rev-vdW-DF2//r2SCAN+rVV10 run on H-terminated Si(111) (one H per surface Si atom), etch step (*Si)GeH3 + H2O(g) → *SiH + GeH3(OH)(g) (H2O breaking the last Ge-Si back bond), 1.15 nm² cell (remark: not checked against measurements) finished: energy change on adsorption of the intact reactant (negative if bound) = -0.11 eV, ΔE_rxn with reactants and products at infinite separation = 0.41 eV, reaction energy ΔEr (free reactants to adsorbed products, desorption excluded) = 0.20 eV, desorption energy of the gas-phase product = 0.21 eV
RPBE//r2SCAN+rVV10 run on SiO2(101) surface (α-cristobalite) bearing 4.9 OH/nm² as single silanols, reaction O-SiH2(NEt2)* + NH3 → O-SiH2(NH2)* + HNEt2 (co-reactant's ligand exchange; following O-H* + SiH2(NEt2)2 → O-SiH2(NEt2)* + HNEt2; the grafted Si is bonded to one O of the surface), 1.63 nm² cell (remark: not checked against measurements) finished: energy of adsorption before reaction, with negative values for bound states = -0.11 eV, energy of the separated products relative to the separated reactants = -0.36 eV, reaction energy at the most stable site found, from separated reactants to separated products = -0.45 eV, E(adsorbed products) − E(separated reactants), before desorption = -0.26 eV, desorption energy of the gaseous product = -0.10 eV
r2SCAN+rVV10 run on Cl-terminated Si0.5Ge0.5(100)-(2×1) with one Cl per dimer atom, etch step (*Ge)(*Si)(*SiCl)GeCl + HCl(g) → (*Ge)(*SiCl)GeCl2 + *SiH (HCl breaking the Ge-Si back bond), at the Ge that starts bonded to Cl at 2.16, Si at 2.41, Si at 2.47 and Ge at 2.44 Å, whose 2.41 Å bond breaks, 1.22 nm² cell (remark: not checked against measurements; one random arrangement of the alloy) finished: energy change on adsorption of the intact reactant (negative if bound) = -0.17 eV, product energy relative to the separated reactants at the best site found = 0.25 eV